Q: What does HSE give for the (010) surface of Ti5In (Cmmm) (12.5 Å film) (remark: doubtful: it includes the strain energy of another functional's geometry)?
A: The γ$_{surf}$ is 2.25 J m-2.

Task: estimate the GGA-PBEsol result for Cu$_2$Co$_2$Cl$_6$IBr (No. 1).
Answer: density 3.510 g/cm³, ⟨d$_{NN}$⟩ 2.227 Å, unit-cell parameter a 6.290 Å, b 6.444 Å, average distance from I to its 2 nearest neighbors 2.514 Å and average distance from Br to its 2 nearest neighbors 2.349 Å

Task: estimate the rVV10 result for the CaRh$_2$Si$_2$(100) surface (No. 139) (4.0 Å film).
Answer: theoretical E$_{gap}$ 0.00 eV

Q: What does BEEF-vdW give for Sc$_{25}$Cd$_2$N$_{27}$ (No. 139) (middle pair)?
A: The average DOS within approximately ±0.4 eV of the Fermi level is 0.185 states/eV per atom.

Task: estimate the r²SCAN result for the Cu$_2$Zn$_3$(100) surface (No. 43) (4.3 Å film) (remark: doubtful).
Answer: average DOS within approximately ±0.2 eV of the Fermi level 0.312 states/eV per atom

Q: What does r²SCAN give for the CuAlSSe(010) surface (No. 9) (3.8 Å film)?
A: The γ$_{surf}$ is 0.45 J m-2.

Task: estimate the r²SCAN result for neutral interstitial O in double perovskite Ca2MnWO6 (40-atom cell, from the pure elements) (remark: not the ground state).
Answer: E$_f$ 0.25 eV

Q: What does r²SCAN give for the (10-11) surface of Nb2V3Mo2 (R-3m) (11.2 Å film)?
A: The average DOS within approximately ±0.2 eV of the Fermi level is 1.052 states/eV per atom.